With rev-vdW-DF2, we obtain for CsAu3S2 (P-3m1) a hole mass (harmonic mean over directions) of 0.685 m_e.

With rev-vdW-DF2, we obtain for a 2D sheet of rhombohedral CdPTe₃ (R-3) (layer number N = 1) a hole mass (harmonic mean over directions) of 0.194 m_e.